[DFT-PBE] rock-salt NbN, at 5 GPa: mean Fermi speed = 8.763 10⁵ m/s
[DFT-PBEsol] Cu3Au-type Pt3Zn (remark: doubtful): mean Fermi speed = 4.078 10⁵ m/s